DFT results

r2SCAN run on CrCo2Zn2 in I4/mmm, neutral Cr-on-Zn antisite, 25-atom cell (remark: doubtful) finished: DOS spin polarization near EF = 25.93 %, largest local spin magnetic moment μ_spin = 3.224 μB